Crystal, Space group, System, Method, Remark, Result
ZnCl₂, -, "isolated sheet, in-plane strain: +0.75%, biaxial", PET-OMAD-S (machine-learned potential), -, lowest optical phonon frequency at Γ (imaginary shown as negative) 119.7 1/cm
BaMgSn2O6, R3, -, vdW-DF-C09, doubtful: it includes the strain energy of another functional's geometry, heat of formation -2.27 eV atom⁻¹